{"formula": "one N2 molecule on free-standing monolayer h-BN with a divacancy", "case": "at the physisorption minimum", "xc": "r²SCAN+rVV10", "remark": "the molecule can also react with the sheet", "intramolecular N-N bond length [Å]": 1.099, "largest sheet-atom displacement [Å]": 0.04, "net magnetic moment [μ_B]": 0.00}